First-principles data

crystal; case; functional; shortest Mo–Si bond length between adsorbate and surface [Å]; shortest Mo_ads–Mo_surf distance [Å]; shortest I–Si bond length between adsorbate and surface [Å]; shortest I–Mo bond length between adsorbate and surface [Å]; longest Mo-I bond length in the adsorbate [Å]
MoI4 on Si-precovered (8.9 nm⁻²), Si-terminated Mo3Si(110); surface cell area 1.35 nm²; rev-vdW-DF2; 2.48; 3.33; 2.70; 2.93; 3.00